{"compound": "an O vacancy near the interface of SiO2 on the polar faces of 4H-SiC", "system": "5.2 Å into the amorphous SiO2 from interface 1, the Si face, (0001), of 4H-SiC against SiO2, total charge 0, reaction: Si-Si + a free H atom → Si• + H-Si, or a bridge of H", "method": "r²SCAN", "remark": "one path at one site in one model; more than one step, with one saddle converged; not checked against measurements", "saddle-point energy relative to the neutral site and a free H atom [eV]": -0.04}